monoclinic ZrO2 [P21/c], N_O–H_i complex, charge -1, spin 1/2, on the O site with 3 Zr at a mean 2.09 Å, about C1 symmetry, nucleus: Zr with 7 O at 2.05 to 2.30 Å, 5.77 Å from the atom with the most spin by PBEsol on HSE06 geometries (remark: not checked against measurements; this charge is never the stable one) → ⁹¹Zr quadrupole coupling constant CQ -24.1 MHz
HfZrO4 [Pc], interstitial H, polar orthorhombic phase, Hf and Zr in alternate (001) planes, charge 0, spin 1/2, about C1 symmetry, nucleus: Zr with 7 O at 2.03 to 2.29 Å, 3.55 Å from the atom with the most spin by HSE (remark: not checked against measurements; this charge is never the stable one) → ⁹¹Zr quadrupole coupling constant CQ 21.1 MHz, EFG asymmetry (Vxx − Vyy)/Vzz 0.75
zircon-type ZrSiO4, V_Si, charge -3, spin 1/2, about Cs symmetry, nucleus: Zr with 8 O at 1.98 to 2.41 Å, 2.15 Å from the atom with the most spin by r2SCAN on HSE06 geometries (remark: this charge is never the stable one) → ⁹¹Zr quadrupole coupling constant CQ 16.1 MHz, spin-up minus spin-down electron count in the atom's Voronoi cell -0.007 electrons